Calculated properties

r2SCAN predicts that an O vacancy with added H near the interface of amorphous SiO2 on amorphous InGaZnO4 (model 2) (5.7 Å into the amorphous SiO2 from interface 1) (remark: one site in one model; one charge is only metastable; the same calculation in HSE06 missed its lab check) has a defect level (+1/0) above E<sub>V</sub> of a-InGaZnO<sub>4</sub> of 2.35 eV.
HSE06 gives O vacancy near the amorphous HfO<sub>2</sub>/amorphous InGaZnO<sub>4</sub> interface (0.1 Å into the amorphous InGaZnO4 from interface 2, at a site bonded to 2 Hf + 1 In + 1 Zn) (remark: one site in one model; one charge is only metastable; a nearby site is lower; a lower state of another sort isn't counted; a lower structure may be missing; this method missed its lab check) a defect level (+2/0) above E<sub>V</sub> of a-InGaZnO<sub>4</sub> of 3.75 eV, a trap level (+2/0) below E<sub>C</sub> of a-InGaZnO<sub>4</sub> of -1.12 eV, a defect level (+2/0) above E<sub>V</sub> of a-HfO<sub>2</sub> of 3.22 eV and a trap level (+2/0) below E<sub>C</sub> of a-HfO<sub>2</sub> of 2.34 eV.